Computed values

Formula, Space group, System, Method, Remark, Result
"hydroxylated monoclinic HfO2(001), with 7.6 bridging OH per nm², after adsorbing 1.9 HCl per nm²", -, 1.05 nm² cell, r2SCAN+rVV10, from a provisional projection, mean ICOHP of the intact back bonds to O before the modification (surface Hf bonded to 1 Cl of the added atoms) -5.05 eV; mean ICOHP of the intact back bonds to O after the modification (surface Hf bonded to 1 Cl of the added atoms) -4.55 eV
α-cristobalite SiO2(101) with 4.9 F per nm², -, "recoil ejection of O from the surface, kick 50° from the outward normal at a random open azimuth to the O atom, which has 2 O-Si bonds to the surface and lies 1.42 Å below the highest atom, 1.63 nm² cell at 0 K", r2SCAN meta-GGA, not checked against measurements, frozen-atom removal energy (to take neutral O far away with every atom frozen) 9.50 eV
hydrogen-passivated Si(100)-2×1 surface with one hydrogen atom on each dimer atom, -, "etch step (*O)(*Si)(*SiH)SiF + HF(g) → (*Si)(*SiH)SiF2···*OH (HF adding across the Si-O back bond; O inserted in one of its back bonds), simulation cell of 1.18 nm²", HSE06-D3(BJ)//r2SCAN+rVV10, not checked against measurements, "adsorption energy before reaction (negative if bound) -0.36 eV; reaction energy (from the separated reactants to the product) 0.51 eV; reaction energy (from the separated reactants to the product, at the best site found) 0.23 eV"
Al2O3, R-3c, "corundum-type structure, in tension along [0001], other stresses relaxed", DFT (PBEsol), -, true tensile stress (at 1% tensile strain) 4.19 GPa; true tensile stress (at 2.5% tensile strain) 10.4 GPa; true tensile stress (at 5% tensile strain) 20.6 GPa; true tensile stress (at 7.5% tensile strain) 30.3 GPa; true tensile stress (at 10% tensile strain) 39.5 GPa; true tensile stress (at 12.5% tensile strain) 48.0 GPa